Calculated properties

DFT (r2SCAN) run on V_O–2F complex near the interface of a-HfO2 on a-In2O3, 6.5 Å into the a-In2O3 from interface 1 (remark: one site in one model; the glass itself may hold the carrier; the same calculation in HSE06 missed its lab check) finished: transition level above valence band of amorphous In2O3 (+1/0) = 0.36 eV